First-principles data

am-InGaZnO4 with a surface OH concentration of 6.9 per nm², surface Ga atom (bonded to 3 O, and to C of the adsorbate; 1.1 Å below the adsorbate-free surface's top heavy atom) beside intact adsorbed C2H4, coverage 0.86 × 10¹⁴ cm⁻² by HSE06 ΔSCF on r2SCAN+rVV10 geometries (remark: its lab check passed, but had no case like this; one small patch, and a learned potential made the glass; the surface is metastable, as it has a lower form; its calibration, in a metal, may not carry over; a bond of the surface opens) -> binding energy E_b of the gallium 2p3/2 level with respect to the vacuum level of the surface without adsorbates (calibrated to one measured line) 1121.85 eV